orthorhombic CsCoS$_2$ (Immm, orthorhombic) by MACE-MPA-0 (machine-learned potential) (remark: doubtful: it relaxed to a cell whose proportions differ from the given one's by over 8%; without LO-TO splitting) -> highest phonon wavenumber at q = 0 (without LO–TO splitting) 311 1/cm
HfWTiN3 (P-3m1) by PBEsol -> average volume per atom 10 Å^3/atom
tetragonal SrZrAu$_2$ (P4/mmm, tetragonal) by PBEsol -> average volume per atom 23 Å^3/atom
rhombohedral CdZnTe$_2$ (R3m, rhombohedral) by evGW0@r2SCAN -> calculated E$_g$ 1.9 eV
ThOF2 (Pmmn) by revM06 -> calculated lowest direct bandgap 9.036 eV
rhombohedral La$_2$MnFeO$_6$ (R$\bar{3}$, rhombohedral) by HISS -> calculated E$_g$ 2.4 eV
tetragonal SnGe$_5$ (P$\bar{4}$m2, tetragonal) by PBEsol (remark: without LO-TO splitting) -> highest phonon wavenumber at q = 0 (without LO–TO splitting) 270 1/cm
Sr2Au (Pnnm) by HSE06 -> incompressibility 21 GPa